DFT-r2SCAN gives HgBe4S5 (I-4m2) (-3% uniaxial strain along [110], other dimensions held) a calculated smallest direct gap of 2.433 eV.
DFT-r2SCAN predicts that ordered Sn0.5Ge0.5O2 (Cmmm, orthorhombic) (ε_biax = -1.5% in the (001) plane) has an energy relative to the unstrained cell of 6.387 meV/atom and a mean in-plane stress, positive in tension of -5.898 GPa.